A thin (101)-oriented layer of MoNi intermetallic (parent-cubic {111} orientation, thickness of about 11 Å, with replacement of the outermost nickel by platinum) was studied in DFT (PBE), where its electron work function equals 5.03 eV.
A thin (11-20)-oriented layer of zirconium diboride (~8 Å thick, outermost Zr replaced by Sc) was studied in DFT (PBEsol), where its electron work function equals 3.75 eV.
Within DFT (PBE), a neutral Sb vacancy (3-fold site) in a sheet of Sb2STe2 (35-atom cell) (remark: doubtful) is found to have an electron work function of 5.67 eV.
Within RPBE, an ultrathin sheet of TaHfS2Se2 is found to have an electron work function of 4.86 eV.
Within DFT (PBEsol), the (110) facet of CuAu-type BiNa (4.8 Å thick layer) is found to have an electron work function of 2.92 eV.
Within PBE+SOC, the (0001) facet of hexagonal diamond tin (18.9 Å layer with hydrogen surface passivation) is found to have an electron work function of 4.39 eV.
The (010) surface of SnGe (Imm2) (21.5 Å film, hydrogen-capped) was studied in r2SCAN meta-GGA, where its electron work function equals 4.48 eV.
The (100) surface of SrAgNiAs2 (I-4m2) (6.4 Å film) was studied in DFT (PBEsol), where its electron work function equals 3.87 eV.
The (001) facet of hafnium niobium oxide HfNbO4 (No. 14) (5.3 Å thick layer) was studied in DFT (PBE), where its electron work function equals 4.27 eV.
Within DFT (PBE), a thin (0001)-oriented layer of indium (~14 Å thick, outermost In replaced by Ag) is found to have an electron work function of 4.19 eV.
Within DFT-LDA, the (100) facet of MoCaS2Cl (No. 119) (3.8 Å thick layer) is found to have an electron work function of 4.91 eV.
Within DFT (PBE), the (0001) facet of TaGeSi (No. 153) (6.7 Å thick layer) is found to have an electron work function of 4.43 eV.
Within DFT (PBE), the (11-20) facet of BiPd intermetallic (No. 194) (8.6 Å thick layer) is found to have an electron work function of 4.27 eV.
The (001) facet of rutile-type iridium dioxide (7.9 Å thick layer) was studied in DFT (PBEsol), where its electron work function equals 5.02 eV.
Within DFT (PBE), the (001) facet of low-temperature covellite (copper monosulfide) (5.5 Å thick layer) is found to have an electron work function of 5.33 eV.
An ultrathin sheet of titanium tin sulfide Ti3SnS8 (No. 164) (number of layers: 2) was studied in DFT-LDA, where its electron work function equals 6.30 eV.